Density: theory against experiment

Na3Fe(CO3)(PO4) (P21/m)
- calculated, r²SCAN+U: 3.07 g/cm³
- experiment: 3.05 g/cm³ (bonshtedtite, X-ray cell)
- experiment: 2.95 g/cm³ (bonshtedtite, specific gravity)

Cs2MnBr4 (Pnma)
- calculated, r²SCAN+U+rVV10: 3.99 g/cm³
- calculated, r²SCAN+rVV10: 4.02 g/cm³
- experiment: 3.81 g/cm³ (orthorhombic, flotation)
- experiment: 3.92 g/cm³ (orthorhombic, X-ray density)

Ag8GeS6 (Pna21)
- calculated, r2SCAN meta-GGA: 6.2 g/cm³
- calculated, HSE06 hybrid DFT: 6.05 g/cm³
- experiment: 6.21 g/cm³ (argyrodite, single crystal)

Ca2Al3O5(OH)3 (Cmce)
- calculated, r2SCAN meta-GGA: 2.76 g/cm³
- experiment: 2.74 g/cm³ (single crystal, X-ray density, X-ray diffraction)